Simulation summary

Mg6CuGa2 [P-62m], neutral Ga-on-Mg antisite (13-fold site), 27-atom cell, from the pure elements; optB86b-vdW (remark: doubtful: it includes the strain energy of another functional's geometry); formation energy: 0.23 eV
Y6GaTe5 [C2/m], neutral Te vacancy (site 2 of 3), 36-atom cell, from the pure elements; GGA-PBEsol; formation energy: 3.69 eV
Cd3ZnS2Se2 [Cmm2], neutral Cd-on-Zn antisite, 32-atom cell, from the pure elements; r²SCAN; formation energy: 0.21 eV
NaIn2BiI6 [R3], neutral In vacancy (site 1 of 2), 30-atom cell, from the pure elements; r2SCAN+rVV10 (remark: doubtful: it includes the strain energy of another functional's geometry); formation energy: 1.22 eV
LaRhSi2 [#11], neutral La vacancy defect (Vac_La), 32-atom supercell, referenced to the pure elements; GGA-PBEsol; formation energy: 4.02 eV
Ti8Sn [#139], neutral Sn-on-Ti antisite defect (Sn_Ti) (next to 1 Sn and 11 Ti), 27-atom host supercell, Ti-rich regime; GGA-PBEsol; formation energy: 0.28 eV
tantalum carbosulfide, neutral C vacancy defect (Vac_C) in a sheet, 35-atom supercell, referenced to the pure elements; HSE (remark: doubtful: it includes the strain energy of another functional's geometry); formation energy: 2.31 eV
Zr4RuPd [P4/mmm], neutral Pd vacancy, 24-atom cell, from the pure elements; GGA-PBEsol; formation energy: 2.34 eV